First-principles data

Calculations on C8H10O8P2U in #14 with r2SCAN+rVV10 (remark: without LO-TO splitting) yield a highest optical phonon frequency at Γ of 3173 1/cm.
Calculations on YCuP2 in P4/nmm with DFT (r2SCAN) (remark: has imaginary modes; without LO-TO splitting) yield a highest optical phonon frequency at Γ of 314 1/cm.
With DFT (r2SCAN), we obtain for Heusler LuPd2Sn (remark: without LO-TO splitting) a highest optical phonon frequency at Γ of 135 1/cm.
Calculations on Ag2BaF2S2Sr in #99 with DFT (r2SCAN) (remark: without LO-TO splitting) yield a highest optical phonon frequency at Γ of 305 1/cm.
With DFT (r2SCAN), we obtain for magnesium disulfate in #2 (remark: without LO-TO splitting) a highest optical phonon frequency at Γ of 1375 1/cm.
Calculations on Ho3GaO6 in Cmc21 with DFT (r2SCAN) (remark: without LO-TO splitting) yield a highest optical phonon frequency at Γ of 681 1/cm.
Calculations on GeO4Si in #82 with DFT (r2SCAN) (remark: without LO-TO splitting) yield a highest optical phonon frequency at Γ of 1030 1/cm.
Calculations on FMo2O7Sc in #13 with DFT (r2SCAN) (remark: without LO-TO splitting) yield a highest optical phonon frequency at Γ of 937 1/cm.
Calculations on SrMg2Al2N4 in Cm with DFT (r2SCAN) (remark: without LO-TO splitting) yield a highest optical phonon frequency at Γ of 775 1/cm.
Calculations on AlBH3NaO10P2 in #15 with DFT (r2SCAN) (remark: has imaginary modes; without LO-TO splitting) yield a highest optical phonon frequency at Γ of 3571 1/cm.
With r2SCAN+U, we obtain for CaNiGe2O6 in C2/c (remark: without LO-TO splitting) a highest optical phonon frequency at Γ of 842 1/cm.
With r2SCAN+rVV10, we obtain for ErKS2 in #166 (remark: without LO-TO splitting) a highest optical phonon frequency at Γ of 285 1/cm.
Calculations on Ba2GaSnAs in P21/m with r2SCAN+rVV10 (remark: without LO-TO splitting) yield a highest optical phonon frequency at Γ of 264 1/cm.
With DFT (r2SCAN), we obtain for AlMn2Si in #139 (remark: without LO-TO splitting) a highest optical phonon frequency at Γ of 366 1/cm.
Calculations on CoDy2O14S2Te2 in #2 with r2SCAN+U (remark: without LO-TO splitting) yield a highest optical phonon frequency at Γ of 1162 1/cm.
With DFT (r2SCAN), we obtain for AgZnF6 in R-3 (remark: without LO-TO splitting) a highest optical phonon frequency at Γ of 566 1/cm.
With DFT (r2SCAN), we obtain for sodium monophosphide in #19 (remark: without LO-TO splitting) a highest optical phonon frequency at Γ of 396 1/cm.
With r2SCAN+U, we obtain for CeCrS3 in Pnma (remark: without LO-TO splitting) a highest optical phonon frequency at Γ of 374 1/cm.
Calculations on oxovanadium(IV) hydroxide in #15 with r2SCAN+U+rVV10 (remark: without LO-TO splitting) yield a highest optical phonon frequency at Γ of 3096 1/cm.
With DFT (r2SCAN), we obtain for AuScS2 in R-3m (remark: without LO-TO splitting) a highest optical phonon frequency at Γ of 416 1/cm.
Calculations on CsRb3Se2 in #26 with r2SCAN+rVV10 (remark: without LO-TO splitting) yield a highest optical phonon frequency at Γ of 125 1/cm.
With DFT (r2SCAN), we obtain for zinc titanium nitride in #156 (remark: without LO-TO splitting) a highest optical phonon frequency at Γ of 712 1/cm.
Calculations on K2Pd3S4 in Fddd with DFT (r2SCAN) (remark: without LO-TO splitting) yield a highest optical phonon frequency at Γ of 359 1/cm.
Calculations on CaCd2 in Imma with DFT (r2SCAN) (remark: without LO-TO splitting) yield a highest optical phonon frequency at Γ of 174 1/cm.
With r2SCAN+U, we obtain for Ba4CeMn3O12 in #166 (remark: without LO-TO splitting) a highest optical phonon frequency at Γ of 767 1/cm.
With r2SCAN+rVV10, we obtain for C12H24CaCl2N6O7 in #5 (remark: without LO-TO splitting) a highest optical phonon frequency at Γ of 3687 1/cm.
With DFT (r2SCAN), we obtain for chalcopyrite As2BeSn in #122 (remark: without LO-TO splitting) a highest optical phonon frequency at Γ of 517 1/cm.
Calculations on FeIn2O4 in #141 with r2SCAN+U (remark: without LO-TO splitting) yield a highest optical phonon frequency at Γ of 596 1/cm.
Calculations on As3Ga4N in #215 with DFT (r2SCAN) (remark: without LO-TO splitting) yield a highest optical phonon frequency at Γ of 442 1/cm.
With DFT (r2SCAN), we obtain for BaO6Se2Sr in #148 (remark: without LO-TO splitting) a highest optical phonon frequency at Γ of 794 1/cm.
With r2SCAN+rVV10, we obtain for tin diiodide in #12 (remark: without LO-TO splitting) a highest optical phonon frequency at Γ of 135 1/cm.
Calculations on CoO8Tc2 in #164 with r2SCAN+U+rVV10 (remark: has imaginary modes; without LO-TO splitting) yield a highest optical phonon frequency at Γ of 979 1/cm.